HISS predicts that C8H6N2O2S4 [P-1] (P = 1 GPa) has a computed smallest direct gap of 2.191 eV and a hole mass (harmonic mean over directions) of 0.713 m_e.

HSE06 predicts that Cs2SeS2 [Cmc21] has a lattice constant a of 7.885 Å, a lattice constant b of 11.15 Å, a lattice constant c of 8.342 Å, a density of 3.702 g/cm³, a mean distance to the nearest neighbour of 2.747 Å and a shortest distance from S to its first shell of neighbours of 2.214 Å.

LDA predicts that TaNbPd [P4/nmm] (remark: doubtful: it includes the strain energy of another functional's geometry) has an energy of formation of -0.25 eV per atom.

r²SCAN predicts that Nb5W2 [R-3m] has a density of states within about 0.2 eV of the Fermi level of 0.971 states/eV per atom.

HSE06 gives MgSc2N [P63/mmc] ((0001) in-plane biaxial strain of -3%) a computed band gap of 0.00 eV.

optPBE-vdW predicts that La2Si2O7 [Fd-3m] has a mean electron mass of 0.36 electron masses.

r²SCAN predicts that Cu3Pd3In2SnSb [Pm] (biaxially strained by +1.5% in the (001) plane, cell otherwise fixed) (remark: doubtful) has an energy relative to the unstrained cell of 5.704 meV/atom.

HSE06 predicts that Ta3Sb4 [I4/mmm] has a density of states within about 0.2 eV of the Fermi level of 0.349 states/eV per atom.

r2SCAN+D3(BJ) gives Sr2SI2 [P-3m1] a density of 4.130 g/cm³, a mean distance to the nearest neighbour of 3.140 Å, a lattice constant a of 4.467 Å, a lattice constant c of 10.73 Å and a mean distance from the S site to its 6 nearest neighbours of 3.076 Å.

r²SCAN predicts that WCoCu4 [F-43m] has a density of states within about 0.2 eV of the Fermi level of 0.379 states/eV per atom, a spin polarisation near the Fermi level of 14.39 % and a largest spin moment on one atom of 1.800 μB.

PBEsol gives Pu4LuCo3 [I4/mcm] (remark: doubtful) an energy of formation of -0.14 eV per atom.

vdW-DF-cx gives Hf2O [P-3m1] a volume of 15.2 Å³ per atom.

PBEsol gives TiTa4 [Fmmm] a volume of 17.5 Å³ per atom.

PBEsol gives ZrV3O8 [Cm] a net moment of 0.25 μB per atom.

PBEsol predicts that CsBrF2 [R-3m] (remark: doubtful) has a hole mass (harmonic mean over directions) of 3.296 m_e.

HISS predicts that TiFe2CoNi [P4mm] (cell parameters taken from MnFe2CoNi) has a density of states within about 0.2 eV of the Fermi level of 0.331 states/eV per atom, a spin polarisation near the Fermi level of -23.33 % and a largest spin moment on one atom of 3.179 μB.